orthorhombic CNZr4 (space group Cmmm) was studied in HSE06, where its DOS within ~0.4 eV of E_F equals 0.433 states/eV per atom.
rhombohedral MgS4SeZn4 (space group R3m) (+3% biaxial strain in the (0001) plane, other dimensions held) was studied in PBEsol (remark: without LO-TO splitting), where its highest-frequency Γ mode without LO–TO splitting equals 361 cm^-1.
tetragonal Ga5InIr4Pd2 (space group I4/mmm) was studied in AM05 (remark: doubtful: it includes the strain energy of another functional's geometry), where its heat of formation equals -0.42 eV per atom.
Within r²SCAN, cubic MnSi2 (space group Fm-3m) is found to have a DOS within ~0.2 eV of E_F of 0.449 states/eV per atom, an average band velocity magnitude at E_F of 6.035 10⁵ m/s, a spin polarisation near the Fermi level of -36.18 % and a maximum local spin moment of 2.094 μB.
Within LAK, AlBN2 (space group P-4m2) (at 7.5 GPa) is found to have a cell volume per atom of 7.9 A^3/atom.
Within MACE-MPA-0 (machine-learned potential), tetragonal Au2Cu (space group I4/mmm) is found to have a frequency of the lowest Γ-point optical mode (negative values denote imaginary frequencies) of 64.41 cm^-1.
Within r²SCAN, Ti3SiN2 (space group P63/mmc) is found to have a ρ of 4.890 g/cm3, an average nearest-neighbour interatomic distance of 2.188 angstrom, a lattice constant a of 2.971 angstrom, a lattice parameter c of 17.75 angstrom and an average Si-site bond length (12 nearest neighbors) of 2.807 angstrom.
Within r²SCAN, Sn5C (space group P-6m2) (remark: without LO-TO splitting) is found to have a highest-frequency Γ mode without LO–TO splitting of 518 cm^-1.
Within HSE06, Li2PtAl (space group F-43m) is found to have a calculated E_g of 0.00 eV.
Sc5Ga3N8 (space group R-3m) was studied in r2SCAN0, where its calculated minimum direct band gap equals 3.802 eV.
Within r²SCAN, orthorhombic CuNb (space group Cmcm) is found to have an electrical resistivity at 300 K of 29.5 μΩ·cm.
monoclinic Be2BiSb3Si2 (space group C2) was studied in PBEsol, where its cell volume per atom equals 24.8 A^3/atom.